DFT results

At the DFT (PBEsol) level, the ordered Al₀.₂₅Ga₀.₇₅N (010) surface [Cm] (6.3-Å-thick slab) shows a calculated VBM–CBM gap of 2.1 eV. Measurements on Al0.25Ga0.75N (alloy) find an optical gap of 4.2 eV (film, nanostructure, 10 K, approximate absorption edge, waveguide layer in GaN quantum dot heterostructure, photoluminescence excitation).